Simulation summary

Calculations on EtSH adsorbed on hydroxylated monoclinic ZrO2(001), with 7.5 bridging OH per nm² (non-dissociative adsorption, θ = 0.93 nm⁻²) with r2SCAN+rVV10 yield a shortest interfacial S-Zr bond, adsorbate S to substrate Zr of 2.91 Å and a smallest H-acceptor separation among surface-donated O-H···S hydrogen bonds of 2.54 Å.